Calculated properties

[ωB97X-D3(BJ)] an intermediate of the gas-phase ligand exchange ReF6 + AlH(CH3)2 → ReHF5 + Al(CH3)2F, doublet, with both the old and the new bonds: aluminum–fluorine distance for the bond that the reaction forms = 1.77 Å, bond order (Mayer) of the Al–F bond formed on going from reactants to products = 0.67